With RPBE//r²SCAN+rVV10, we obtain for the reaction H(surface) + 1/2 Cl2(g) → Cl(surface) + 1/2 H2(g) on H-terminated Si(111) (one H per top Si atom) with 7.8 H per nm² replaced by Cl (1.15 nm² cell) (remark: r2SCAN+rVV10 missed its lab check on metals) a ΔEr averaged over coverage from 0 to this value of -1.43 eV. With r²SCAN+rVV10, we obtain for the reaction HF(g) → HF(surface, split or whole) on hydroxyl-terminated monoclinic HfO2(001) with 7.6 bridging OH/nm², loaded with 5.7 HF/nm² (1.05 nm² cell) (remark: not checked against measurements; a rebuilt layer, which a real surface needn't reach) a ΔEr averaged over coverage from 0 to this value of -1.62 eV and an avg. reaction energy, initial coverage 3.8 nm⁻², final coverage as stated of -1.53 eV.